DFT results

We ran PBE0-D3(BJ)//ωB97X-D3(BJ) on the gas-phase dissociation EtCpH → C6H7 (SMILES [CH2]C1=CC=CC1) + CH3 (parent molecule: 1-ethylcyclopentadiene) (remark: not checked against measurements) and found that its ΔE<sub>diss</sub>(0 K) is 2.81 eV.
We ran r2SCAN-D4//ωB97X-D3(BJ) on the gas-phase dissociation ZnMe2(NMe3) → ZnMe2 + NMe3 (remark: not checked against measurements) and found that its ΔE<sub>diss</sub>(0 K) is 0.41 eV.
When the gas-phase dissociation TeH(SiMe3) → Te(SiMe3) + H is calculated with ωB97M-V//ωB97X-D3(BJ) (remark: not checked against measurements), the ΔE<sub>diss</sub>(0 K) is 2.71 eV.
We ran B2GP-PLYP-D3(BJ)//ωB97X-D3(BJ) on the gas-phase dissociation Ru(allyl)I → RuI + allyl (remark: not checked against measurements) and found that its ΔE<sub>diss</sub>(0 K) is 3.28 eV.
We ran r2SCAN-D4//ωB97X-D3(BJ) on the gas-phase dissociation MgMeCl → MgMe + Cl (remark: not checked against measurements) and found that its ΔE<sub>diss</sub>(0 K) is 4.84 eV.
We ran r2SCAN-D4//ωB97X-D3(BJ) on the gas-phase dissociation VCl3(SMe) → VCl2(SMe) + Cl (remark: not checked against measurements) and found that its ΔE<sub>diss</sub>(0 K) is 3.71 eV.
When the gas-phase dissociation Si(OMe)3 → Si(OMe)2 + OCH3 is calculated with PBE0-D3(BJ)//ωB97X-D3(BJ) (remark: not checked against measurements), the ΔE<sub>diss</sub>(0 K) is 2.76 eV.
When the gas-phase dissociation N(OH) → N + OH is calculated with PBE0-D3(BJ)//ωB97X-D3(BJ) (remark: not checked against measurements), the ΔE<sub>diss</sub>(0 K) is 3.26 eV.
When the gas-phase dissociation TMDSO → CH3SiHOSiH(CH3)2 + CH3 (parent molecule: 1,1,3,3-tetramethyldisiloxane) is calculated with PBE0-D3(BJ)//ωB97X-D3(BJ) (remark: not checked against measurements), the ΔE<sub>diss</sub>(0 K) is 3.82 eV.
When the reaction Ti(NH<sub>2</sub>)<sub>2</sub>(g) → Ti(NH<sub>2</sub>)(g) + NH<sub>2</sub>(g) is calculated with B2GP-PLYP-D3(BJ)//ωB97X-D3(BJ) (remark: not checked against measurements), the ΔE<sub>diss</sub>(0 K) is 4.06 eV.
When the reaction GeH<sub>3</sub>I(g) → GeH<sub>3</sub>(g) + I(g) is calculated with B2GP-PLYP-D3(BJ)//ωB97X-D3(BJ) (remark: not checked against measurements), the ΔE<sub>diss</sub>(0 K) is 2.85 eV.
When the gas-phase dissociation SiH(OEt) → SiH + OEt is calculated with ωB97M-V//ωB97X-D3(BJ) (remark: not checked against measurements; a structure keeps a stray imaginary mode), the ΔE<sub>diss</sub>(0 K) is 4.65 eV.